First-principles data

| formula | symmetry | method | energy of mixing from AgInO2 and AuInO2 in the R-3m structure [meV/atom] |
|---|---|---|---|
| Ag3AuIn4O8 | R-3m | HSE06 | -10.78 |